Ba4SSe3 (space group R-3m), (11-20) surface, 4.6 Å film by SOGGA (remark: doubtful: it includes the strain energy of another functional's geometry) -> E_surf 0.53 J/m2
La1 Lu1 O3(112̄0) (space group P3m1), 7.5 Å film by HSE06 hybrid DFT -> conduction band minimum below the vacuum level 1.23 eV